Calculated properties

1. CdAl4Sb4Te (R3m): r²SCANh computed E_g (direct) 1.994 eV
2. Zn2HgS2Te (Imm2): r²SCAN computed E_g (direct) 0.673 eV